Calculated properties

formula & space group & case & functional & remark & result \\
\hline
ordered AlAs0.5Sb0.5 & R-3m, #166 & - & DFT (r2SCAN) & - & lattice constant a 3.812 Å; lattice constant c 19.82 Å; density 5.006 g/cm³; mean distance to the nearest neighbour 2.697 Å; mean distance from As to its 6 nearest neighbours 2.638 Å \\
Hf3Ti4N7 & R3m, #160 & - & DFT (r2SCAN) & - & lattice constant a 3.098 Å; lattice constant c 52.72 Å \\
Mg4Au3As & R-3m, #166 & Zn_Au defect (14-fold site), substitution level 1/12 & DFT (r2SCAN) & - & lattice constant a 4.610 Å; lattice constant c 23.76 Å; mean distance from the doped site to its 14 nearest neighbours 3.078 Å; change in volume per atom 0.811 % \\
Mg2Zn4S5Te & P3, #143 & - & DFT (r2SCAN) & - & lattice constant a 6.881 Å; lattice constant c 6.427 Å \\
Sr2CrTaO6 & I4/m, #87 & Rb_Sr defect, substitution level 1/8 & DFT (r2SCAN) & not the ground state & lattice constant a 5.574 Å; lattice constant c 7.873 Å; mean distance from the doped site to its 12 nearest neighbours 2.860 Å; change in volume per atom -0.140 % \\
Ti3TaC2 & P63/mmc, #194 & N_C defect, substitution level 1/16 & DFT (r2SCAN) & - & lattice constant a 3.021 Å; lattice constant c 19.62 Å; mean distance from the doped site to its 6 nearest neighbours 2.117 Å; change in volume per atom -0.346 % \\
TiMoSn & I4/mmm, #139 & - & DFT (r2SCAN) & - & lattice constant a 3.167 Å; lattice constant c 22.77 Å \\
perovskite KTO & - & Zn_Ta defect, substitution level 1/8 & DFT (r2SCAN) & - & lattice constant a 3.999 Å; mean distance from the doped site to its 6 nearest neighbours 2.064 Å; change in volume per atom 0.671 % \\
hexagonal La2O3 & P-3m1 & Eu substituting for La, 1 in 18 & DFT (PBEsol) & - & lattice constant a 3.899 Å; lattice constant c 6.023 Å; mean distance from the doped site to its 7 nearest neighbours 2.445 Å; change in volume per atom -0.653 % \\
Li2TlBiCl6 & R-3 & Na substituting for Li, 1 in 6 & DFT (PBEsol) & - & lattice constant a 6.644 Å; lattice constant c 22.61 Å; mean distance from the doped site to its 6 nearest neighbours 2.751 Å; change in volume per atom 1.881 % \\
Ca3IrNi6B2 & C2/m, #12 & - & DFT (r2SCAN) & - & lattice constant a 8.841 Å; lattice constant b 5.106 Å; lattice constant c 7.753 Å \\
211 MAX phase Ti2AlC & - & Sc_Ti defect, substitution level 1/16 & DFT (r2SCAN) & - & lattice constant a 3.068 Å; lattice constant c 13.79 Å; mean distance from the doped site to its 3 nearest neighbours 2.230 Å; change in volume per atom 1.392 % \\
BaLa2O4 & Cmcm & P substituting for O (next to 2 Ba and 2 La), 12.5% P & DFT (r2SCAN) & - & lattice constant a 3.590 Å; lattice constant b 12.26 Å; lattice constant c 12.85 Å; mean distance from the doped site to its 4 nearest neighbours 3.104 Å; change in volume per atom 9.714 % \\
SnGeSe3 & P-31m, #162 & Sb_Sn defect, substitution level 1/6 & r²SCAN+rVV10 & - & lattice constant a 6.680 Å; lattice constant c 6.799 Å; mean distance from the doped site to its 6 nearest neighbours 2.909 Å; change in volume per atom 0.911 % \\
ordered CuIn0.5Al0.5S1.5Se0.5 & P1, #1 & Hg_Cu defect (site 1 of 2), substitution level 1/8 & DFT (r2SCAN) & - & lattice constant a 5.551 Å; lattice constant b 5.563 Å; lattice constant c 6.681 Å; mean distance from the doped site to its 4 nearest neighbours 2.729 Å; change in volume per atom 3.128 % \\
CdHgTe2 & P3m1 & Cu substituting for Cd (site 3 of 3), 1 in 9 & DFT (r2SCAN) & - & lattice constant a 4.598 Å; lattice constant c 22.72 Å; mean distance from the doped site to its 4 nearest neighbours 2.595 Å; change in volume per atom -2.078 % \\
Zr5Zn2Sn & Fmmm, #69 & - & DFT (PBEsol) & - & lattice constant a 10.14 Å; lattice constant b 10.15 Å; lattice constant c 12.57 Å \\
ordered Hf0.5Zr0.5TaSn & Fmm2, #42 & - & DFT (r2SCAN) & - & lattice constant a 5.734 Å; lattice constant b 5.738 Å; lattice constant c 15.30 Å; density 11.46 g/cm³; mean distance to the nearest neighbour 2.893 Å; mean distance from Ta to its 8 nearest neighbours 2.900 Å \\
CaCu2P2 & I4/mmm, #139 & - & DFT (r2SCAN) & - & lattice constant a 3.997 Å; lattice constant c 9.729 Å \\
MnB2TiO6 & R-3, #148 & - & DFT (r2SCAN) & - & lattice constant a 4.701 Å; lattice constant c 14.85 Å \\
akimotoite (MgSiO3) & R-3 & Sn substituting for Si, 1 in 14 & DFT (r2SCAN) & - & lattice constant a 4.773 Å; lattice constant c 13.61 Å; mean distance from the doped site to its 6 nearest neighbours 2.016 Å; change in volume per atom 2.122 % \\
Sr2TlInI6 & R3, #146 & - & DFT (r2SCAN) & - & lattice constant a 8.646 Å; lattice constant c 22.27 Å \\
InAl2NAs2 & P3m1 & - & DFT (r2SCAN) & - & lattice constant a 3.858 Å; lattice constant c 9.369 Å; density 4.574 g/cm³; mean distance to the nearest neighbour 2.210 Å; shortest distance between two atoms 1.867 Å \\
Cd2GeAs4 & Pnma, #62 & Ta_Cd defect, substitution level 1/8 & DFT (r2SCAN) & - & lattice constant a 6.975 Å; lattice constant b 7.453 Å; lattice constant c 12.91 Å; mean distance from the doped site to its 4 nearest neighbours 2.588 Å; change in volume per atom -3.653 % \\
Ba5Nb4O15 & P-3m1 & Ga substituting for Nb (3-fold site), 1 in 4 & DFT (r2SCAN) & - & lattice constant a 5.755 Å; lattice constant c 11.93 Å; mean distance from the doped site to its 3 nearest neighbours 1.940 Å; change in volume per atom -1.011 % \\
thortveitite-type indium germanate & C2/m, #12 & C_O defect (site 2 of 3), 7.14% C doping & hybrid DFT (HSE06) & - & lattice constant a 6.674 Å; lattice constant b 8.776 Å; lattice constant c 5.054 Å; mean distance from the doped site to its nearest neighbour 1.880 Å; change in volume per atom 1.745 % \\
yttrium hexaboride & Pm-3m, #221 & Pd_Y defect, substitution level 1/4 & DFT (PBEsol) & - & lattice constant a 4.120 Å; mean distance from the doped site to its 24 nearest neighbours 3.084 Å; change in volume per atom 3.112 % \\
Ru2Nb2C3 & P-1, #2 & - & DFT (r2SCAN) & - & lattice constant a 3.225 Å; lattice constant b 5.215 Å; lattice constant c 5.402 Å; density 8.446 g/cm³; mean distance to the nearest neighbour 2.088 Å; mean distance from Nb to its 5 nearest neighbours 2.237 Å \\
Zn13Fe2S6Se9 & P1 & far pair & hybrid DFT (HSE06) & - & lattice constant a 6.849 Å; lattice constant b 9.692 Å; lattice constant c 10.50 Å; shortest distance between the two Fe atoms 5.498 Å \\
Nb3Co8Pt & P3m1, #156 & Ta_Nb defect (next to 12 Co, 1 Nb and 3 Pt), substitution level 1/9 & DFT (PBEsol) & not the ground state & lattice constant a 4.670 Å; lattice constant c 7.652 Å; mean distance from the doped site to its 16 nearest neighbours 2.766 Å; change in volume per atom -0.024 % \\
Rb2Pd3S4 & Fddd, #70 & - & DFT (r2SCAN) & - & lattice constant a 6.157 Å; lattice constant b 10.80 Å; lattice constant c 27.02 Å; density 4.571 g/cm³; mean distance to the nearest neighbour 2.619 Å; shortest distance between two atoms 2.351 Å \\
Sn5O6 & P21/c, #14 & Se_O defect (site 2 of 3), substitution level 1/24 & r²SCAN+rVV10 & - & lattice constant a 13.80 Å; lattice constant b 4.949 Å; lattice constant c 5.782 Å; mean distance from the doped site to its 3 nearest neighbours 2.598 Å; change in volume per atom 4.487 % \\